| formula | space group | system | functional | remark | result | measured |
|---|---|---|---|---|---|---|
| Nb3WO8 | P2/m | -2% uniaxial strain along [010] | DFT-PBEsol | - | longest O bond length in the first coordination shell 2.071 Å; avg. transverse strain ε$_T$ 0.537 % | - |
| Ta$_2$O$_5$ | #12 | initial symmetry C2/m | DFT-r2SCAN | doubtful: it includes the strain energy of another functional's geometry | heat of formation -2.96 eV/atom | Ta2O5 (phase not stated): formation enthalpy -2090 kJ/mol, or -3.09 eV/atom (298 K) |
| SnCdZn$_4$O$_6$ | #146 | - | CHGNet 0.3.0 (machine-learned potential) | - | G$_{Hill}$ 22.79 GPa; Hill Young's modulus E$_H$ 62.98 GPa; c$_{11}$ 117.0 GPa; c$_{12}$ 72.94 GPa; c$_{13}$ 65.94 GPa; c$_{33}$ 162.1 GPa | - |
| Ga$_5$AlN$_6$ | #157 | +2% uniaxial strain parallel to [11$\bar{2}$0] | DFT (LDA) | - | CBM effective mass 0.18 m_e | - |
| Cu$_2$CdSiSe$_4$ | #82 | -1.2% (001) biaxial strain | RPBE | - | m$_h$* (harmonic average over directions) 0.249 m_e | - |
| chalcopyrite CuInSe$_2$ | #122 | +1% (001) biaxial strain | DFT-PBE | - | strain along the (001) plane normal -1.272 % | - |
| cubic perovskite BaTiO$_3$ | - | (001) biaxial strain, ε$_∥$ = +2%, ε$_⊥$ = 0 | B3LYP | - | calculated E$_{gap}$ 3.18 eV | unstrained BaTiO3 (Pm-3m): band gap 3.41 eV (thermal gap from high-temperature equilibrium conductivity (above 600 C), conductivity minimum vs PO2) |
| Al$_2$PAs | #160 | - | PBE0@PBE | - | calculated E$_{gap}$ 2.69 eV | - |